Simulation summary

formula  space group  theory  result
inverse spinel MgGa2O4  Imma  DFT-r2SCAN  O a-axis RMS displacement at 298 K 0.066 angstrom; rms displacement u_rms of O along [010] at T = 298 K 0.065 angstrom; O c-axis RMS displacement at 298 K 0.065 angstrom
triclinic CuH12N2O6Sn  P-1  r²SCAN+rVV10  N a-axis RMS displacement at 298 K 0.138 angstrom; rms displacement u_rms of N along [010] at T = 298 K 0.130 angstrom; N c-axis RMS displacement at 298 K 0.139 angstrom; H a-axis RMS displacement at 298 K 0.179 angstrom; rms displacement u_rms of H along [010] at T = 298 K 0.183 angstrom; H c-axis RMS displacement at 298 K 0.197 angstrom
scotlandite (lead sulfite)  -  DFT-r2SCAN  O a-axis RMS displacement at 298 K 0.118 angstrom; rms displacement u_rms of O along [010] at T = 298 K 0.127 angstrom; O c-axis RMS displacement at 298 K 0.137 angstrom
Ti2Ni2GaSb  I-42d  DFT-r2SCAN  Sb c-axis RMS displacement at 298 K 0.063 angstrom; u_rms of Sb perpendicular to c at 298 K 0.061 angstrom
triclinic AuCuF4  P-1  DFT-r2SCAN  F a-axis RMS displacement at 298 K 0.153 angstrom; rms displacement u_rms of F along [010] at T = 298 K 0.147 angstrom; F c-axis RMS displacement at 298 K 0.130 angstrom
triclinic O6ScV2Zr  P1  r²SCAN+U  Sc a-axis RMS displacement at 298 K 0.063 angstrom; rms displacement u_rms of Sc along [010] at T = 298 K 0.063 angstrom; Sc c-axis RMS displacement at 298 K 0.065 angstrom; Zr a-axis RMS displacement at 298 K 0.063 angstrom; rms displacement u_rms of Zr along [010] at T = 298 K 0.063 angstrom; Zr c-axis RMS displacement at 298 K 0.060 angstrom
monoclinic BiMgO5P  P21/c  DFT-r2SCAN  P a-axis RMS displacement at 298 K 0.073 angstrom; rms displacement u_rms of P along [010] at T = 298 K 0.062 angstrom; P c-axis RMS displacement at 298 K 0.067 angstrom; O a-axis RMS displacement at 298 K 0.094 angstrom; rms displacement u_rms of O along [010] at T = 298 K 0.089 angstrom; O c-axis RMS displacement at 298 K 0.093 angstrom
ThCr2Si2-type As2LaPd2  -  DFT-r2SCAN  La c-axis RMS displacement at 298 K 0.094 angstrom; u_rms of La perpendicular to c at 298 K 0.086 angstrom; Pd c-axis RMS displacement at 298 K 0.144 angstrom; u_rms of Pd perpendicular to c at 298 K 0.134 angstrom; As c-axis RMS displacement at 298 K 0.088 angstrom; u_rms of As perpendicular to c at 298 K 0.115 angstrom
rhombohedral HoO6RhSr3  R-3c  DFT-r2SCAN  O c-axis RMS displacement at 298 K 0.074 angstrom; u_rms of O perpendicular to c at 298 K 0.084 angstrom
Nd3Si2O8Cl  Pnma  DFT-r2SCAN  O a-axis RMS displacement at 298 K 0.086 angstrom; rms displacement u_rms of O along [010] at T = 298 K 0.091 angstrom; O c-axis RMS displacement at 298 K 0.080 angstrom; Cl a-axis RMS displacement at 298 K 0.145 angstrom; rms displacement u_rms of Cl along [010] at T = 298 K 0.084 angstrom; Cl c-axis RMS displacement at 298 K 0.111 angstrom
YHSe  P-6m2  DFT-r2SCAN  Y c-axis RMS displacement at 298 K 0.068 angstrom; u_rms of Y perpendicular to c at 298 K 0.066 angstrom; H c-axis RMS displacement at 298 K 0.156 angstrom; u_rms of H perpendicular to c at 298 K 0.131 angstrom; Se c-axis RMS displacement at 298 K 0.069 angstrom; u_rms of Se perpendicular to c at 298 K 0.073 angstrom
orthorhombic Er2S4Sr  Pnma  DFT-r2SCAN  Sr a-axis RMS displacement at 298 K 0.107 angstrom; rms displacement u_rms of Sr along [010] at T = 298 K 0.088 angstrom; Sr c-axis RMS displacement at 298 K 0.099 angstrom; Er a-axis RMS displacement at 298 K 0.089 angstrom; rms displacement u_rms of Er along [010] at T = 298 K 0.078 angstrom; Er c-axis RMS displacement at 298 K 0.083 angstrom
Ag3Bi3SnS8  R-3m  DFT-r2SCAN  S c-axis RMS displacement at 298 K 0.124 angstrom; u_rms of S perpendicular to c at 298 K 0.129 angstrom
MgSn(BO3)2  R-3  DFT-r2SCAN  O c-axis RMS displacement at 298 K 0.081 angstrom; u_rms of O perpendicular to c at 298 K 0.065 angstrom
tetragonal BaF5IPb2  P4/nmm  DFT-r2SCAN  Ba c-axis RMS displacement at 298 K 0.110 angstrom; u_rms of Ba perpendicular to c at 298 K 0.125 angstrom; Pb c-axis RMS displacement at 298 K 0.115 angstrom; u_rms of Pb perpendicular to c at 298 K 0.108 angstrom; I c-axis RMS displacement at 298 K 0.152 angstrom; u_rms of I perpendicular to c at 298 K 0.135 angstrom
monoclinic Ag2S3SeY2  Cm  DFT-r2SCAN  Se a-axis RMS displacement at 298 K 0.082 angstrom; rms displacement u_rms of Se along [010] at T = 298 K 0.113 angstrom; Se c-axis RMS displacement at 298 K 0.097 angstrom; S a-axis RMS displacement at 298 K 0.102 angstrom; rms displacement u_rms of S along [010] at T = 298 K 0.095 angstrom; S c-axis RMS displacement at 298 K 0.098 angstrom
tetragonal Al2S2Te  I41md  r²SCAN+rVV10  Al c-axis RMS displacement at 298 K 0.105 angstrom; u_rms of Al perpendicular to c at 298 K 0.105 angstrom; Te c-axis RMS displacement at 298 K 0.111 angstrom; u_rms of Te perpendicular to c at 298 K 0.131 angstrom; S c-axis RMS displacement at 298 K 0.102 angstrom; u_rms of S perpendicular to c at 298 K 0.103 angstrom
tetragonal Cd2CuInS4  I-42m  DFT-r2SCAN  S c-axis RMS displacement at 298 K 0.106 angstrom; u_rms of S perpendicular to c at 298 K 0.107 angstrom
double perovskite La2NaO6Ru  -  DFT-r2SCAN  Na a-axis RMS displacement at 298 K 0.089 angstrom; rms displacement u_rms of Na along [010] at T = 298 K 0.088 angstrom; Na c-axis RMS displacement at 298 K 0.083 angstrom; La a-axis RMS displacement at 298 K 0.082 angstrom; rms displacement u_rms of La along [010] at T = 298 K 0.076 angstrom; La c-axis RMS displacement at 298 K 0.080 angstrom
rhombohedral BaCoO8P2  R-3  r²SCAN+U  Ba c-axis RMS displacement at 298 K 0.131 angstrom; u_rms of Ba perpendicular to c at 298 K 0.086 angstrom; Co c-axis RMS displacement at 298 K 0.074 angstrom; u_rms of Co perpendicular to c at 298 K 0.055 angstrom; P c-axis RMS displacement at 298 K 0.074 angstrom; u_rms of P perpendicular to c at 298 K 0.062 angstrom
hexagonal perovskite RbMgH3  P63/mmc  DFT-r2SCAN  Rb c-axis RMS displacement at 298 K 0.120 angstrom; u_rms of Rb perpendicular to c at 298 K 0.113 angstrom; Mg c-axis RMS displacement at 298 K 0.095 angstrom; u_rms of Mg perpendicular to c at 298 K 0.101 angstrom; H c-axis RMS displacement at 298 K 0.161 angstrom; u_rms of H perpendicular to c at 298 K 0.163 angstrom
Ni3AuSi6  R-3m  DFT-r2SCAN  Ni c-axis RMS displacement at 298 K 0.063 angstrom; u_rms of Ni perpendicular to c at 298 K 0.070 angstrom; Au c-axis RMS displacement at 298 K 0.060 angstrom; u_rms of Au perpendicular to c at 298 K 0.133 angstrom; Si c-axis RMS displacement at 298 K 0.075 angstrom; u_rms of Si perpendicular to c at 298 K 0.071 angstrom
rhombohedral calcium zirconium borate  R-3  DFT-r2SCAN  O c-axis RMS displacement at 298 K 0.100 angstrom; u_rms of O perpendicular to c at 298 K 0.082 angstrom
CaMg2As2  P-3m1  DFT-r2SCAN  Ca c-axis RMS displacement at 298 K 0.097 angstrom; u_rms of Ca perpendicular to c at 298 K 0.100 angstrom; Mg c-axis RMS displacement at 298 K 0.097 angstrom; u_rms of Mg perpendicular to c at 298 K 0.095 angstrom; As c-axis RMS displacement at 298 K 0.087 angstrom; u_rms of As perpendicular to c at 298 K 0.084 angstrom